Simulation summary

1. MgAuIn (Pnma, #62): DFT (r2SCAN) shear modulus of elasticity 19.3 GPa, elastic modulus 53 GPa
2. BiSbBr2 (C2/m): HSEsol calculated E_gap 1.1 eV